Simulation summary

According to PET-OMat-S (machine-learned potential), Ag substituting for Fe in FeIn2Se4 in I-42m (1 in 5) has an energy of substitution of -0.13 eV.